ordered CdS₀.₈Se₀.₂ (space group R3m) (under an applied pressure of 6 GPa) was studied in DFT (PBEsol), where its theoretical min. direct gap equals 0.689 eV.
Within HSE06@PBE, LiGeTaO5 (space group C2/c) (-1.2% uniaxial strain along [010]) is found to have a theoretical min. direct gap of 5.770 eV.